Simulation summary

Compound  Symmetry  observed  Functional  Remark  Energy of formation [eV per atom]
Ti$_{3}$SiO$_{8}$  P3m1  -  r2SCAN  -  -3.16
Ag2HgGeS3Te  Cm  -  r2SCAN  -  -0.25
ordered Zr$_{0.5}$Ti$_{0.5}$PdSi$_{2}$  Pm  -  r²SCAN+rVV10  doubtful: it includes the strain energy of another functional's geometry  -0.52
Cu2HfS3  P21/m  -  SevenNet-l3i5 (machine-learned potential)  -  -0.90
Ga4Al3P3As4  R3m  -  HSE06  -  -0.56
ordered ZnSe$_{0.25}$S$_{0.75}$  Cm  -  BEEF-vdW  -  -0.83
PtPdCaGe$_{2}$  I$\bar{4}$m2  -  optB88-vdW  doubtful: it includes the strain energy of another functional's geometry  -0.68
Ga$_{4}$Ni$_{8}$VZr$_{3}$  Pm$\bar{3}$m  -  r2SCAN  -  -0.51
Ni$_{3}$PdTiZr$_{2}$P$_{4}$  Pm  -  SevenNet-l3i5 (machine-learned potential)  -  -1.00
ordered Sr$_{4}$CdInSn$_{0.5}$Si$_{1.5}$  Fmm2  -  r2SCAN  -  -0.50
η-Mn3N2  I4/mmm  formation enthalpy = -0.39722 eV/atom (298 K)  PET-OMat-S (machine-learned potential)  not the ground state  -0.31
ordered ZrMoSi$_{0.25}$Ge$_{0.75}$  Pm  -  r²SCAN+SOC  doubtful: it includes the strain energy of another functional's geometry  -0.68
B$_{7}$N$_{5}$P$_{2}$  R3m  -  HSE06  -  -0.57
ordered InBiS$_{0.5}$Se$_{0.5}$Te$_{2}$  Cm  -  r²SCAN+D3(BJ)  -  -0.37
Cu2HgSiSeSTe2  Cm  -  PET-MAD-S 1.6 (machine-learned potential)  -  -0.26
Mn$_{4}$NiCo$_{3}$  Im$\bar{3}$m  -  r2SCAN  -  -0.21
In$_{2}$Sc$_{3}$Mg  P4/mmm  -  LDA  doubtful: it includes the strain energy of another functional's geometry  -0.37
Mg2Pt6B  Fm-3m  -  r2SCAN  -  -0.71
BaN$_{6}$  P2$_{1}$/m  formation enthalpy = -22.3 kJ/mol (monoclinic, 298 K)  PBEsol  -  -0.27
ordered Ga$_{0.4}$Al$_{0.6}$As$_{0.6}$Sb$_{0.4}$  Imm2  -  LDA  doubtful: it includes the strain energy of another functional's geometry  -0.29
Bi$_{3}$Ac$_{2}$Li$_{4}$Rb$_{2}$Sb  Cm  -  PBEsol  -  -0.72
ordered HfTa$_{0.5}$Nb$_{0.5}$Ge  Immm  -  PBEsol  -  -0.65
Ti8Fe3CoIn4  P1  -  PET-OMat-S (machine-learned potential)  -  -0.25
NiMnYGe$_{2}$  I$\bar{4}$m2  -  LDA  doubtful: it includes the strain energy of another functional's geometry  -0.52